DFT results

Al16Rh7Ti6 in Fm-3m, no. 225, neutral Al on the Rh site (AlRh) (site 1 of 2), 29-atom cell, μi = μi(pure element) / HSE (remark: doubtful: it includes the strain energy of another functional's geometry) / E_form: 3.2 eV
PdAu in C2/m, neutral Au-on-Pd antisite, 36-atom cell / r²SCAN / mean radial shift ⟨Δr⟩ of the defect's first neighbours (negative if inward): 0.017 angstrom / maximum host-atom displacement Δr_max: 0.032 angstrom
Zn4Pt5Zr in P4/mmm, no. 123, neutral vacancy on the Zn sublattice (VZn) (site 1 of 2), 40-atom cell, μi = μi(pure element) / GAM (remark: doubtful: it includes the strain energy of another functional's geometry) / E_form: 1.8 eV
SnSi6C7 in R3, no. 146, N substituting for C (NC) (next to 3 Si), N doping level: 7.14% / r²SCAN / lattice parameter along the a axis: 8.290 angstrom / lattice constant c: 7.705 angstrom / ⟨dNN⟩ (dopant site, 3-fold coordination): 1.868 angstrom / change in average atomic volume: -0.848 %
TaAlBa2O6 in Fm-3m, no. 225, neutral vacancy on the O sublattice (VO), supercell of 40 atoms / r2SCANh / theoretical maximum bandgap in the neighbourhood of the Fermi energy: 3.028 eV / theoretical ε(lowest unoccupied) − ε(highest occupied): 1.617 eV
Cu2UGe2 in I4/mmm, no. 139, (100) surface, 6.0 Å thick film / r²SCAN / surface formation energy: 1.6 J/m^2
SnPb4SSe4 in I4/m, no. 87, (100) surface, 4.8 Å thick film / r²SCAN / electron affinity (EA): 4.1 eV
ordered Ge3.5Si1.5C2 in Cm, no. 8 / HISS / near-Fermi-level density of states (DOS, window half-width ≈ 0.4 eV): 0.089 states/eV per atom
ZnFr2Te2 in C2/c, no. 15, neutral interstitial H (H_i), supercell of 30 atoms / HLE16 / theoretical maximum bandgap in the neighbourhood of the Fermi energy: 1.569 eV / theoretical ε(lowest unoccupied) − ε(highest occupied): 1.569 eV
Ca3N2 in P-3m1, (10-11) surface, 8.9 Å film / HSE / average nearest-neighbor distance: 2.374 angstrom / film thickness (nucleus to nucleus): 8.002 angstrom / smallest interatomic separation: 2.285 angstrom
AuV4SiC2 in P-6m2, no. 187 / SevenNet-l3i5 (machine-learned potential) / average volume per atom: 12 A^3/atom
Mg2Hg3SSe4 in Cm / r²SCAN / absorption edge at α = 10 μm⁻¹: 2.049 eV / reflectivity R(λ = 589 nm): 24.27 % / refractive index at a wavelength of 589 nm: 2.845 / extinction coefficient k at 589 nm: 0.494 / refractive index at a wavelength of 193 nm: 2.153 / extinction coefficient k at 193 nm: 1.553
In3Zr5, (110)-oriented film, t_film ≈ 8 Å, surface ∥ parent {101}_tet / GGA-PBEsol / lattice parameter along the a axis: 5.246 angstrom / lattice parameter b: 12.91 angstrom / average nearest-neighbor distance: 3.010 angstrom / height difference Δz between the highest and lowest atoms: 5.351 angstrom
AlCoLa2O6 in R-3, no. 148, (11-20) surface, 8.0 Å thick film / r²SCAN / electron affinity (EA): 4.5 eV
Cd3ZnSe2Te2 in Pm, In substituting for Cd (site 2 of 3), 1 in 12 / r2SCAN+SOC (remark: doubtful: it includes the strain energy of another functional's geometry) / energy of substitution: 1.0 eV
Zn4ScCa in F-43m, no. 216, Zr substituting for Sc (ZrSc), 1 of 4 replaced / rMS-RPBEl / near-Fermi-level density of states (DOS, window half-width ≈ 0.4 eV): 0.570 states/eV per atom
SnZnYb, (11-20)-oriented film, ~9 Å thick, outermost Sn replaced by In / HSE / theoretical band gap Eg: 0.0 eV
D019 WCo3 in P63/mmc, Al substituting for Co, 1 in 18 / MACE-MPA-0 (machine-learned potential) / energy of substitution: 0.1 eV
Mn4PdNi5 in Pmmm / BEEF-vdW / magnetization M: 1.8 Bohr magnetons per atom
Cu2MoTi3 in P4/mmm, no. 123, (110) surface, 6.7 Å thick film / LDA / near-Fermi-level density of states (DOS, window half-width ≈ 0.2 eV): 1.322 states/eV per atom
Zn4CuIr3 in I4/mmm, no. 139 / r²SCAN / lattice parameter along the a axis: 4.228 angstrom / lattice constant c: 11.91 angstrom / ρ: 14.06 g/cm^3 / average nearest-neighbor distance: 2.579 angstrom / smallest interatomic separation: 2.579 angstrom
MgBa3Ge2 in Ibam, no. 72, (010) surface, 7.7 Å thick film / r²SCAN / surface formation energy: 0.4 J/m^2
PdBaO3 in C2/m, no. 12, (010) surface, 11.3 Å thick film / HSE / surface formation energy: 0.7 J/m^2
SrNiSnGe2 in I4mm, neutral Sr vacancy, 25-atom cell / HISS / near-Fermi-level density of states (DOS, window half-width ≈ 0.4 eV): 0.308 states/eV per atom
Ga2In5As2Sb5 in R3m, no. 160 / r²SCAN / lattice parameter along the a axis: 4.461 angstrom / lattice constant c: 76.68 angstrom
Ti2Rh in I4/mmm / WC / near-Fermi-level density of states (DOS, window half-width ≈ 0.4 eV): 0.658 states/eV per atom
InZr4SiC2 in P-6m2, no. 187, neutral Zr on the In site (ZrIn), 32-atom cell, μi = μi(pure element) / r²SCAN / E_form: 1.3 eV
La3P2S in P-3m1, no. 164, neutral P on the S site (PS), supercell of 54 atoms / r²SCAN / near-Fermi-level density of states (DOS, window half-width ≈ 0.4 eV): 0.283 states/eV per atom
ScPt6Al in P4/mmm, neutral Al-on-Sc antisite, 32-atom cell / HSE12 / near-Fermi-level density of states (DOS, window half-width ≈ 0.4 eV): 0.432 states/eV per atom
MoNb14Ta in P4/mmm, no. 123, neutral vacancy on the Nb sublattice (VNb) (site 1 of 5), supercell of 32 atoms / HSE / near-Fermi-level density of states (DOS, window half-width ≈ 0.4 eV): 1.009 states/eV per atom
InIrSc2O8 in Cmmm, no. 65, neutral vacancy on the O sublattice (VO) (next to 1 In, 1 Ir and 1 Sc), supercell of 24 atoms / GGA-PBEsol / near-Fermi-level density of states (DOS, window half-width ≈ 0.4 eV): 0.472 states/eV per atom
Ga5PtSc3 in P-62m, no. 189, neutral Pt on the Sc site (PtSc), supercell of 27 atoms / HSE / near-Fermi-level density of states (DOS, window half-width ≈ 0.4 eV): 0.287 states/eV per atom